Task: estimate the rev-vdW-DF2 result for a single Ti adatom on a MoS₂ monolayer (remark: the same calculation in r2SCAN+rVV10 missed its lab check on metal adatoms; the adatom is metastable, as it's lower once it enters or rearranges the surface; functionals disagree on its spin).
Answer: E_ads (vs. isolated atom, negative = bound) -2.832 eV

Task: estimate the r2SCAN-D4//ωB97X-D3(BJ) result for dissociative electron capture by gaseous TiCl(OH)₂ to form the TiCl(OH)⁻ anion and neutral OH (remark: not checked against measurements).
Answer: minimum energy thermochemically required for the reaction at 0 K 4.39 eV

Q: What does r2SCAN-D4/SMD//B3LYP-D4 give for B–F bond cleavage in [B(OH)F₂-F]⁻ by OH⁻ in aqueous solution (reactants plus 3 explicit H2O, etchant conc. 1 M, dissociative mechanism) (remark: this method missed its lab check; continuum solvation is poor at so high a charge)?
A: The Gibbs energy of activation at 25 °C taken as the largest increase from the reactants or any preceding minimum is 76.6 kJ/mol and the log10 of the pseudo-first-order Eyring rate constant per bond in s⁻¹ at 25 °C and 1 mol/L etchant is -0.6.

Q: What does r2SCAN+rVV10 give for a C atom (bonded to 3 H and N; one of 4 alike) of intact adsorbed SiH2(NMe2)2 on (111)-oriented CoSi₂ with a bare surface ending in the atomic planes Si, Co, Si (adsorption density 0.91 nm⁻²) (remark: partly dissociated, with a bond stretched by over 18%)?
A: The carbon–hydrogen bond length is 1.09 angstrom, the carbon–nitrogen bond length is 1.47 angstrom and the height above the topmost non-hydrogen atom of the adsorbate-free surface is 2.5 angstrom.